Task: estimate the DFT (PBEsol) result for K₃Ba₂Cu₂ in #187.
Answer: ρ_calc 2.57 g/cm3 and N(E_F) 0.72 per eV per atom

Q: What does r2SCAN meta-GGA give for KNa₂Ag₂Cl₅ in #71?
A: The ρ_calc is 3.41 g/cm3 and the cohesive energy is 3.04 eV atom⁻¹.

Q: What does r2SCAN+rVV10 give for La₂O(CN₂)₂ in #15?
A: The ρ_calc is 5.02 g/cm3, the energy relative to competing phases is -19 meV/atom and the cohesive energy is 6.62 eV atom⁻¹.

Experiment gives NaNH2 (Fddd) a density of 1.4 g/cm³.
Task: estimate the r2SCAN+D3 result for NaNH₂ (sodamide) in #15.
Answer: ρ_calc 1.83 g/cm3

Task: estimate the rev-vdW-DF2 result for Ta2WTe6 in P3m1.
Answer: ρ_calc 9.22 g/cm3, energy relative to competing phases 42 meV/atom and N(E_F) 0.78 per eV per atom

Task: estimate the r2SCAN+rVV10 result for InHfS₂ in #166.
Answer: ρ_calc 6.39 g/cm3, energy relative to competing phases 76 meV/atom, cohesive energy 5.15 eV atom⁻¹ and N(E_F) 0.45 per eV per atom

Task: estimate the r2SCAN meta-GGA result for LaZrF7 in P21.
Answer: ρ_calc 3.84 g/cm3, energy relative to competing phases 33 meV/atom and cohesive energy 5.97 eV atom⁻¹

Task: estimate the r2SCAN meta-GGA result for NaBaTeF in P4/nmm.
Answer: ρ_calc 4.61 g/cm3, energy relative to competing phases 19 meV/atom and cohesive energy 4.08 eV atom⁻¹

Q: What does DFT (PBEsol) give for Zr4PtCd in P4/mmm?
A: The ρ_calc is 9.05 g/cm3 and the N(E_F) is 0.81 per eV per atom.

Task: estimate the r2SCAN meta-GGA result for Sr₂WO₅ in #33.
Answer: ρ_calc 6.63 g/cm3, energy relative to competing phases 4 meV/atom and cohesive energy 6.18 eV atom⁻¹

Q: What does r2SCAN meta-GGA give for AlReO4 in P2/c?
A: The ρ_calc is 8.06 g/cm3 and the cohesive energy is 6.05 eV atom⁻¹.

Task: estimate the r2SCAN meta-GGA result for Rh₂FeGe in #139.
Answer: ρ_calc 10.30 g/cm3, energy relative to competing phases 9 meV/atom, cohesive energy 5.26 eV atom⁻¹ and N(E_F) 0.26 per eV per atom

Task: estimate the r2SCAN+rVV10 result for Cs₃OCl in #194.
Answer: ρ_calc 4.32 g/cm3, energy relative to competing phases 18 meV/atom and cohesive energy 2.95 eV atom⁻¹

Q: What does r2SCAN meta-GGA give for NaNb₃B₈ in #191?
A: The ρ_calc is 5.77 g/cm3, the cohesive energy is 6.38 eV atom⁻¹ and the N(E_F) is 0.17 per eV per atom.

Task: estimate the r2SCAN+rVV10 result for LiAuS2 in P42/mmc.
Answer: ρ_calc 5.59 g/cm3, energy relative to competing phases 47 meV/atom and cohesive energy 3.46 eV atom⁻¹

Task: estimate the r2SCAN+rVV10 result for RbSCN (rubidium thiocyanate) in #129.
Answer: ρ_calc 2.51 g/cm3, energy relative to competing phases 37 meV/atom and cohesive energy 4.63 eV atom⁻¹

Task: estimate the r2SCAN+rVV10 result for Ba4RhBi in R-3m.
Answer: ρ_calc 5.70 g/cm3, energy relative to competing phases 87 meV/atom, cohesive energy 3.43 eV atom⁻¹ and N(E_F) 0.60 per eV per atom

Q: What does r2SCAN+rVV10 give for HfTiCF2 in P3m1?
A: The ρ_calc is 7.66 g/cm3, the energy relative to competing phases is 126 meV/atom, the cohesive energy is 6.62 eV atom⁻¹ and the N(E_F) is 0.32 per eV per atom.

Q: What does r2SCAN meta-GGA give for La2Ge2NH in R3m?
A: The ρ_calc is 5.98 g/cm3, the energy relative to competing phases is -30 meV/atom and the cohesive energy is 4.78 eV atom⁻¹.

Q: What does r2SCAN meta-GGA give for Li2ZnMo2N4 in P3m1?
A: The ρ_calc is 6.32 g/cm3, the energy relative to competing phases is 22 meV/atom and the cohesive energy is 4.50 eV atom⁻¹.

Task: estimate the r2SCAN+rVV10 result for Hg3ZrTe2Br6 in C2/m (no spin).
Answer: ρ_calc 6.11 g/cm3 and cohesive energy 2.76 eV atom⁻¹

Task: estimate the r2SCAN meta-GGA result for Ti₉Rh₇ in #8.
Answer: ρ_calc 7.82 g/cm3, cohesive energy 5.73 eV atom⁻¹ and N(E_F) 0.473 per eV per atom

Task: estimate the DFT (PBEsol) result for Nb2Au in P4/nmm.
Answer: ρ_calc 12.20 g/cm3 and N(E_F) 0.87 per eV per atom

Task: estimate the r2SCAN meta-GGA result for Pd₄Cu₃In in #129.
Answer: ρ_calc 10.72 g/cm3, energy relative to competing phases 17 meV/atom, cohesive energy 4.10 eV atom⁻¹ and N(E_F) 0.21 per eV per atom

Q: What does r2SCAN meta-GGA give for K₂PtZnO in #107?
A: The ρ_calc is 4.40 g/cm3, the energy relative to competing phases is 457 meV/atom and the cohesive energy is 2.83 eV atom⁻¹.

Q: What does r2SCAN meta-GGA give for Mg₅CdTe₂O₁₂ in #1?
A: The ρ_calc is 4.93 g/cm3, the energy relative to competing phases is 14 meV/atom and the cohesive energy is 4.57 eV atom⁻¹.

Q: What does r2SCAN meta-GGA give for YIr₂Ge₂ in #139?
A: The ρ_calc is 11.72 g/cm3, the energy relative to competing phases is 12 meV/atom, the cohesive energy is 6.06 eV atom⁻¹ and the N(E_F) is 0.34 per eV per atom.

Measurements on PbSnF4 (P4/nmm) find a density of 6.57 g/cm³ (tetragonal, X-ray density).
Task: estimate the r2SCAN+rVV10 result for α-lead tetrafluorostannate in #129.
Answer: ρ_calc 7.12 g/cm3, energy relative to competing phases -6 meV/atom and cohesive energy 4.21 eV atom⁻¹

Q: What does r2SCAN meta-GGA give for BaRhSi in P213?
A: The ρ_calc is 6.09 g/cm3, the cohesive energy is 4.79 eV atom⁻¹ and the N(E_F) is 0.78 per eV per atom.

Q: What does r2SCAN meta-GGA give for ordered Cs₀.₅Li₀.₅Br in #129?
A: The ρ_calc is 3.72 g/cm3 and the cohesive energy is 3.12 eV atom⁻¹.

Task: estimate the r2SCAN meta-GGA result for La₂Rh₃Si₅ in #72.
Answer: ρ_calc 6.90 g/cm3, energy relative to competing phases -1 meV/atom, cohesive energy 5.75 eV atom⁻¹ and N(E_F) 0.49 per eV per atom

Q: What does r2SCAN+rVV10 give for CsSnSb in Imm2?
A: The ρ_calc is 5.11 g/cm3, the energy relative to competing phases is 30 meV/atom and the cohesive energy is 2.77 eV atom⁻¹.